DFT results

Rh3F4 (Cmmm) was studied in DFT (r2SCAN), where its magnetic moment per atom equals 0.00 μ_B/atom.
Zn$_{3}$O$_{2}$Te (Cc) was studied in r2SCAN+rVV10, where its magnetic moment per atom equals 0.00 μ_B/atom.
Al$_{2}$Ge$_{2}$O$_{7}$ (C2/c) was studied in DFT (r2SCAN), where its magnetic moment per atom equals 0.00 μ_B/atom.
Within DFT (r2SCAN), SrVO3F (P-62m) is found to have a magnetic moment per atom of 0.00 μ_B/atom.
Rh$_{7}$NiFe$_{8}$ (Pm$\bar{3}$m) was studied in DFT (r2SCAN), where its magnetic moment per atom equals 2.14 μ_B/atom.
Within DFT (r2SCAN), SrGePN$_{3}$ (C2) is found to have a magnetic moment per atom of 0.00 μ_B/atom.
WGaLaO$_{6}$ (Pna2$_{1}$) was studied in DFT (r2SCAN), where its magnetic moment per atom equals 0.00 μ_B/atom.
IrSbTe$_{4}$ (P2$_{1}$/c) was studied in r2SCAN+rVV10, where its magnetic moment per atom equals 0.00 μ_B/atom.
Within DFT (r2SCAN), Sn$_{5}$Co$_{4}$ (C2/m) (remark: the magnetic order is undecided) is found to have a magnetic moment per atom of 0.78 μ_B/atom.
Sn$_{2}$Te$_{2}$S (R$\bar{3}$m) was studied in rev-vdW-DF2, where its magnetic moment per atom equals 0.00 μ_B/atom.
Within DFT (r2SCAN), Sn$_{13}$Co$_{4}$Na$_{3}$ (Pm$\bar{3}$n) is found to have a magnetic moment per atom of 0.00 μ_B/atom.
Within HSEsol, InErCs$_{2}$Br$_{6}$ (P2$_{1}$/c) (remark: 4f moments left out) is found to have a magnetic moment per atom of 0.00 μ_B/atom.
Within r2SCAN+rVV10, AuAgF$_{5}$ (C2) is found to have a magnetic moment per atom of 0.00 μ_B/atom.
Within DFT (r2SCAN), GaSi$_{5}$ (Imm2) is found to have a magnetic moment per atom of 0.00 μ_B/atom.
Within r2SCAN+rVV10, Ga$_{2}$SiS$_{5}$ (R$\bar{3}$m) is found to have a magnetic moment per atom of 0.00 μ_B/atom.
Be$_{8}$MgP$_{6}$ (P2$_{1}$/m) was studied in DFT (r2SCAN), where its magnetic moment per atom equals 0.00 μ_B/atom.